DFT results

compound & symmetry & theory & remark & heat of formation [eV per atom] \\
\hline
ReWS$_{4}$ & P$\bar{1}$, #2 & MACE-MPA-0 (machine-learned potential) & doubtful: it includes the strain energy of another functional's geometry & -0.58 \\
Zr5Se2S2 & C2/m & SOGGA11 & doubtful: it includes the strain energy of another functional's geometry & -1.34 \\
orthorhombic AgAlSTe & I2$_1$2$_1$2$_1$ & r²SCAN & - & -0.64 \\
V2GaC & R-3m & MS0 & doubtful: it includes the strain energy of another functional's geometry & -0.44 \\